DFT results

Calculations on Tb4Zn5Ge6 (space group Cmc21) with r²SCAN yield a volume of 20 Å³/atom.